Computed values

We ran HISS on Zr-on-Al substitutional defect near the amorphous ZrO2/amorphous Al2O3 heterointerface (0.8 Å into the amorphous Al2O3 from interface 1, at a site bonded to 5 O) (remark: one site in one model; shallow levels aren't counted; includes a wider rearrangement of the stack) and found that its energetically favored charge state with the Fermi level at the top of the valence band of amorphous ZrO2 is 1 e and its q at EF = E_CBM of amorphous ZrO2 is -1 e.